formula	symmetry	case	method	remark	result
I-covered CoSi₂(111) surface with Si termination (atomic I adlayer)	-	1.12 nm² of surface per periodic cell	optB88-vdW//rev-vdW-DF2	not checked against measurements	E_form per adsorbate (mean, 0.9 nm⁻², I2(g) reference) -1.36 eV; E_form per adsorbate (mean, 1.8 nm⁻², I2(g) reference) -1.36 eV; E_form per adsorbate (mean, 2.7 nm⁻², I2(g) reference) -1.35 eV; E_form per adsorbate (mean, 3.6 nm⁻², I2(g) reference) -1.34 eV; E_form per adsorbate (mean, 4.5 nm⁻², I2(g) reference) -1.31 eV; E_form per adsorbate (mean, 5.4 nm⁻², I2(g) reference) -1.24 eV
gas-phase dissociation SnH3(tBu) → SnH3 + tBu	-	-	r2SCAN-D4//ωB97X-D3(BJ)	not checked against measurements	bond dissociation energy at 0 K 2.16 eV
one silver atom adsorbed on the bare (001) face of β-phase Mo₂N	-	-	transition-state theory on r2SCAN+rVV10 with rev-vdW-DF2's prefactor	this method missed its lab check on barriers; the slab's magnetism may be an artefact	k_hop,2 per path, second-easiest direction (T = 25 °C) 0.0059 s⁻¹; k_hop,2 per path, second-easiest direction (T = 100 °C) 6.2 s⁻¹; k_hop,2 per path, second-easiest direction (T = 250 °C) 17000 s⁻¹; k_hop,2 per path, second-easiest direction (T = 400 °C) 1.4e+06 s⁻¹
molecular N₂ trapped interstitially in an amorphous In/Ga/Zn oxide, In:Ga:Zn = 1:4:1	-	N₂ molecule with both N atoms unattached to metals, charge state 0	DFT (r2SCAN)	a learned potential made the glass	d(N–N) 1.094 Å; highest harmonic wavenumber of the defect with the host atoms frozen 2391 cm^-1; mean atoms-in-molecules (AIM) charge of that nitrogen -0.04 e
aqueous conversion of [TiO(C2H6O7P2)(H2O)3] (distorted octahedral, singlet, ligand bound by 2 phosphoryl O, protonated at alcohol O and phosphoryl O ×2) to [Ti(C2H6O7P2)(OH)2(H2O)2] (octahedral, singlet, ligand bound by 2 phosphoryl O, protonated at alcohol O and phosphoryl O ×2)	-	balanced by liquid water; ligand, in any protonation state: 1-hydroxyethane-1,1-diphosphonate	ωB97M-V/SMD//B3LYP-D4 with no outer waters	not checked against measurements	Gibbs energy change under standard-state conditions at 25 °C 14.8 kJ mol⁻¹
Al at the coincidence interface of Ir(111) with Ti-terminated TiN(111)	-	substituting on the most open Ir site, one solute atom per 1.02 nm², matched at 16:13 surface cells, rotated by 13.9°, TiN strained by 0.8% and 0.8%	DFT (r2SCAN)	not checked against measurements; an idealized interface, with no sites tried inside the TiN	E_seg relative to a substitutional site in bulk Ir (negative if bound) 0.77 eV
non-crystalline Si₃N₄ with 4.3 surface NH₂ and 4.3 surface NH per square nanometer	-	reaction [CHO2]* + Mo(CO)6 → [CHO2]Mo(CO)5* + CO at a full inhibitor layer of HCOOH (bound by HCOOH + NH2* → CHO2* + NH3; 4.3 per nm²), cell footprint 1.16 nm²	ωB97M-V//r2SCAN+rVV10	not checked against measurements; its edge-sharing tetrahedra may be unusually reactive; one patch of a glass that a learned potential made; the separated products may be too high; the slab has a lower form	net reaction energy with reactants and products at infinite separation 0.37 eV
SiO₂ on InGaZnO₄ (both amorphous)	-	added Cl atom (bonded to 1 Si at 2.14 Å and 1 Ga at 2.57 Å with an angle of 112°; 0.6 Å into the amorphous InGaZnO4 from the interface) at an O vacancy with added Cl (charge +1; 0.6 Å into the amorphous InGaZnO4 from the interface) in a stack	r2SCAN ΔSCF on HSE06 geometries	atoms' shifts narrowly missed their lab check; one small model of the interface; includes a wider rearrangement of the stack	Cl 2p3/2 core-level binding energy referenced to the a-InGaZnO₄ VBM (calibrated against one experimental line) 198.02 eV
gaseous IrH(acac)(CH3)(CO)	-	acac: acetylacetonate	ωB97X-D3(BJ)	-	electric dipole magnitude 3.68 D
lone Cu atom on unsupported monolayer 1H-MoS₂ with one S vacancy on the upper face, under 6% in-plane biaxial tension	-	adsorbed state for incidence from below	r2SCAN+rVV10	this method missed its lab check	vertical displacement from the sheet midplane, upward positive -2.56 Å
amorphous indium gallium zinc oxide with an atomic ratio of In:Ga:Zn = 5:1:3	-	O atom (bonded to 1 Ga and 3 Zn; 3.72 Å from the defect) at interstitial H (charge +1; as a hydroxyl; nearest metals Ga at 2.4 Å, Zn at 2.5 Å, Zn at 2.6 Å, Zn at 3.1 Å and Ga at 3.2 Å)	DFT (r2SCAN)	such values missed their lab check; a learned potential made the glass; includes a lasting rearrangement of the glass	¹⁷O NMR quadrupolar coupling parameter C_Q 1.48 MHz; asymmetry parameter of the nuclear quadrupole interaction 0.87
unsupported (001) nanosheet comprising 6 cationic layers of orthorhombic Pca21-HfO₂	-	[001] polar axis, 1×2 in-plane cell, 3 F⁻ per 52 Å² cell added to the positive side, each paired with one F replacing O on the negative side	HSE06 on r2SCAN+rVV10 geometries	not checked against measurements; it may have no barrier to the lower form; only metastable; the k-mesh can miss a band edge	E_ea relative to the bulk conduction-band edge (positively polarised face) 2.35 eV; χ (bulk CBM, P⁻ surface) 2.93 eV
S on the Al sublattice at the Σ7 (321)[1̄11] symmetric tilt GB of CsCl-ordered RuAl	-	solute replacing Al at 2.9 Å from the GB plane, coverage of 1 atom per 1.00 nm²	DFT (r2SCAN)	not checked against measurements	solute segregation energy, referenced to a substitutional site in bulk RuAl (negative values favour segregation) -0.21 eV
α-PbO₂ phase of TiO₂ with 1 tellurium in place of titanium per 16 formula units	-	fully relaxed, space group C2	r2SCAN+rVV10	not checked against measurements; the α-PbO2-type cell's phonons weren't tested	smallest of the lattice parameters a, b and c 4.579 Å; second-longest lattice constant 4.923 Å; lattice constant along the longest crystallographic axis 5.512 Å; formula-unit volume 31.06 Å³; maximum displacement from an ideal lattice site 0.25 Å
dissociation of adsorbed N₂H₄ into 2 adsorbed NH₂ on Ru(101̄1)	-	-	rev-vdW-DF2	this method missed its lab check	energy barrier for the surface reaction from the adsorbed initial state 0.37 eV; transition-state energy referenced to the vapour-phase reactant -1.47 eV
B-Ta2O5	C2/c	interstitial B	DFT (r2SCAN)	-	net atomic charge of B from Bader analysis, defect charge state +3 2.44 e